Calculations on the neutral nitrogen vacancy (next to 2 Ge and 2 Si) in SnGe2Si3N8 (Imm2) (28-atom cell) with DFT-PBEsol (remark: doubtful) yield a total spin magnetic moment of the cell of 0.121 μ_B and a largest atomic spin magnetic moment of 0.015 μ_B.
Calculations on Rh6WMg (P4/mmm) with vdW-DF2 yield an average DOS within approximately ±0.4 eV of the Fermi level of 0.843 states/eV per atom.
With MACE-MPA-0 (machine-learned potential), we obtain for Mg3IrGa3Ge2 (P-62m) a C44 of 32.10 GPa, a ν_VRH of 0.350, a v_L (polycrystal) of 3.976 km/s, an isotropic aggregate V_S of 1.911 km/s and a θ_D^el of 243.5 K.
With DFT-PBEsol, we obtain for Al2Ga4P5As (P1) an average ε_∞ of 10.14 and a n_∞ (orientational average) of 3.185.
With DFT-PBEsol, we obtain for the (100) surface of InCuAuPt (I-4m2) (6.0 Å film) (remark: doubtful) an average DOS within approximately ±0.2 eV of the Fermi level of 0.444 states/eV per atom.
With DFT (LDA), we obtain for the (100) surface of PdFeP (P4/nmm) (9.0 Å film) a net magnetization of 0.46 μB per atom.
With HSEsol, we obtain for the (001) surface of Rh8ZrSb2 (Immm) (12.1 Å film) a computed band-gap energy of 0.00 eV.
With DFT-r2SCAN, we obtain for the neutral magnesium vacancy in CoMg (Fd-3m) (24-atom cell, Co-rich) (remark: doubtful: the cells may differ in a second way, such as a distortion that only some of them made, so their differences needn't come from the stated change) a formation enthalpy of 1.52 eV.
Calculations on substitutional strontium on the barium site in BaLiAs (P-6m2) (1 in 8) with evGW@r2SCAN yield a computed width of the largest electronic gap close to E_F of 1.383 eV and a computed occupied-unoccupied gap of 1.383 eV.
Calculations on the neutral aluminum vacancy in Al2AgLiSe4 (I-42m) (40-atom cell) with DFT-HSE06 yield a computed width of the largest electronic gap close to E_F of 2.002 eV, a computed occupied-unoccupied gap of 0.076 eV, a total spin magnetic moment of the cell of 3 μ_B and a largest atomic spin magnetic moment of 0.274 μ_B.
Calculations on the (11-20) surface of SrSiV2O8 (P-3) (7.9 Å film) with BEEF-vdW yield a work function φ of 5.95 eV.
Calculations on substitutional gold on the platinum site in L12 SnPt3 (3.7% Au) with DFT-HSE06 yield an average DOS within approximately ±0.4 eV of the Fermi level of 0.184 states/eV per atom.
Calculations on W2TaB6 (R-3m) with LDA (VWN) yield an average DOS within approximately ±0.4 eV of the Fermi level of 0.330 states/eV per atom.
With PBEsol+SOC, we obtain for the (100) surface of Co5Cr (C2/m) (3.7 Å film) (remark: doubtful) a work function φ of 4.63 eV.
With BEEF-vdW, we obtain for substitutional iron on the niobium site (4-fold site) in Nb3Si2 (P4/mbm) (8.33% Fe) an average DOS within approximately ±0.4 eV of the Fermi level of 0.571 states/eV per atom, a degree of spin polarisation around E_F of -13.93 %, a total spin magnetic moment of the cell of 2.735 μ_B and a largest atomic spin magnetic moment of 2.472 μ_B.
Calculations on the (100) surface of AlZn2CaSi (I-4m2) (4.0 Å film) with DFT-PBEsol yield a work function φ of 4.33 eV.